Calculated properties

pristine tungsten (110) substrate, C atom (in C4H10Ga; bonded to 2 H, C and Ga) of reacted GaEt3 (split into C4H10Ga (on W) and C2H5 (on W)), θ = 0.88 nm⁻²
functional: r²SCAN+rVV10
remark: other products may be lower
smallest bond length d(C–H): 1.09 Å
largest bonded C–H distance: 1.10 Å
interatomic distance between bonded C atoms: 1.53 Å
d(C–Ga): 1.99 Å
height h above the top non-H atom of the adsorbate-free slab: 3.7 Å

gas-phase reaction Ti(NMe2)3(OSiH3) → Ti(NMe2)2(OSiH3) + NMe2
functional: ωB97M-V//PBE0-D3(BJ)
remark: not checked against measurements; unsure, as CCSD(T) disagrees
bond dissociation enthalpy at 298 K: 310.7 kJ/mol
ΔG (298 K, 1 bar): 251 kJ/mol
ΔG (500 K, 1 bar): 209 kJ/mol
ΔG (700 K, 1 bar): 168 kJ/mol

clean (110) surface of molybdenum, reaction Mo(PhEt)2 → C16H19Mo* + H* (by C-H scission; Mo(PhEt)2 = bis(ethylbenzene)molybdenum) at a full inhibitor layer of acetic acid (bound by AcOH → C2H3O* + O* + ½ H2; 3.9 per nm²), less one molecule per cell,, 1.54 nm² periodic slab model
functional: rev-vdW-DF2//r²SCAN+rVV10
remark: not checked against measurements; an unconfirmed saddle; the adsorbed precursor is ionized, so this holds only at about one per cell; the inhibitors move aside, over an unknown barrier
E_TS − E_IS, with the adsorbed state as initial state (IS): 0.51 eV

amorphous SiO2 with 4.1 OH per nm², reaction O-H* + Ru(EtCp)2 → O-Ru(EtCp)* + EtCpH (Ru(EtCp)2 = bis(ethylcyclopentadienyl)ruthenium) at a full inhibitor layer of pivalic acid (bound by tBuCOOH + OH* → C5H9O2* + H2O; 2.8 per nm²), 1.45 nm² cell
functional: rev-vdW-DF2//r²SCAN+rVV10
remark: not checked against measurements; one patch of a glass that a learned potential made; the slab has a lower form
transition-state energy relative to the separated reactants: 2.77 eV
E_TS − E_IS, with the adsorbed state as initial state (IS): 3.34 eV
reaction energy to the adsorbed products, relative to the separated reactants: 2.05 eV
reaction energy from the separated reactants to the separated products: 2.02 eV

electron ionization of gaseous SnCl2(NH2) with neutral loss of SnCl2 to leave NH2⁺ and 2 free electrons
functional: PBE0-D3(BJ)//ωB97X-D3(BJ)
remark: not checked against measurements
0 K thermochemical threshold energy: 12.37 eV

ferroelectric LiNbO3 (space group R3c), interstitial Ni
functional: r²SCAN
QTAIM charge of the Ni atom with the defect in the +4 charge state: 1.51 e
QTAIM charge of the Ni atom with the defect in the +2 charge state: 1.23 e
QTAIM charge of the Ni atom with the defect in the +1 charge state: 0.90 e
QTAIM charge of the Ni atom with the defect in the 0 charge state: 0.44 e

Zr2Al2O7 glass, reaction Zr-O + H2O → Zr-OH + H-O of one molecule with one Zr-O bond, for one 2.18 Å Zr–O bond chosen for its low-energy transition state, attacked Zr coordinated by 6 O, leaving O by 3 Zr, Zr–O–Zr angles 104° and 133° to that bond
functional: r²SCAN+rVV10
remark: barely checked against measurements; a learned potential made the glass; other bonds change too; probably about 0.2 eV too low, to judge by coupled cluster on molecules; the search is unsure in glasses with a metal; includes the molecule's move from another atom, where it may react more easily; next to no barrier is left with zero-point energy; the attacked bond doesn't fully break; a higher saddle may lie on the way
transition-state energy above the molecule's lowest state beside the bond: 0.01 eV

*CH2CC → *CHCC + *H over Ru(10-11)
functional: harmonic transition-state theory on r²SCAN+rVV10//rev-vdW-DF2
remark: the same calculation in rev-vdW-DF2 missed its lab check on barriers
log10 of the forward rate constant in s⁻¹ at 200 °C: 9.4
log10 of the forward rate constant in s⁻¹ at 300 °C: 10.1
log10 of the forward rate constant in s⁻¹ at 400 °C: 10.6
300 °C reverse rate constant per site at unit coverages, log10(k/s⁻¹): 6.0

wurtzite-structure GaN with an overall cation-site Sc fraction of 16.7% and the dopants placed only in every other basal plane, zero stress, Ga40Sc8N48 supercell, homogeneous polarization switching via the layered hexagonal phase
functional: LDA
remark: the same calculation in r2SCAN+rVV10 missed its lab check; real films switch at far lower fields
ideal coercive field from the steepest point of the switching energy profile, forward: 32.8 MV/cm
E_c,int from the path's maximum slope, backward direction: 32.8 MV/cm

amorphous InGaZnO4 (cooled at 270 K/ps), O atom (bonded to 2 In and 1 Ga at 1.84 to 2.11 Å), defect-free, quenched sample 7
functional: LAK on r²SCAN geometries
remark: such values missed their lab check; a learned potential made the glass
¹⁷O QCC (C_Q): 5.52 MHz

SiH4 adsorbed on fluorinated monoclinic ZrO2(001), with 7.5 bridging F per nm², coverage 0.93 per nm², intact
functional: r²SCAN+rVV10
net QTAIM charge of the adsorbate: 0.05 e
shift in the local vacuum level above the surface upon adsorption: -0.37 eV

the gas-phase reaction NiCl2(NCMe) → NiCl2 + MeCN, NCMe: acetonitrile
functional: a collision-limit estimate on CCSD(T)//PBE0-D3(BJ)
remark: not checked against measurements; the program warned about an electronic state
maximum possible log10 k∞ at 200 °C, k∞ in s⁻¹: 3.5
maximum possible log10 k∞ at 300 °C, k∞ in s⁻¹: 5.6
maximum possible log10 k∞ at 400 °C, k∞ in s⁻¹: 7.0